Formula & Symmetry & Method & Remark & Magnetic moment [μB/atom] \\
\hline
CsCl-type CaPd & Pm$\bar{3}$m & r²SCAN & - & 0.00 \\
Ba$_{4}$Fe$_{3}$Ti(SO$_{4}$)$_{8}$ & P$\bar{1}$ & r²SCAN+U & the magnetic order is undecided & 0.21 \\
Bi$_{2}$ZnO$_{4}$ & P2$_{1}$/c & r²SCAN+rVV10 & - & 0.00 \\
GaTa$_{2}$Te$_{2}$ & C2/m & r²SCAN & - & 0.00 \\